DFT results

PBEsol gives the (11-20) surface of InGaTe2 (R-3m) (4.2 Å film) a theoretical minimum direct energy gap of 0.411 eV.

HSE06 gives the (010) surface of SnGeSb2Te5 (Cm) (6.1 Å film) a theoretical minimum direct energy gap of 0.896 eV.

HSE06@PBE predicts that the (11-20) surface of PbCdSeTe (R3m) (6.5 Å film) has a theoretical minimum direct energy gap of 2.407 eV.

PBE gives the (11-20) face of barium sulphide (P6_3/mmc, No. 194) (8.7 Å thick film) a theoretical minimum direct energy gap of 2.120 eV. Experimentally, bulk BaS (phase not stated) has a smallest direct gap of 3.94 eV (2 K, at X).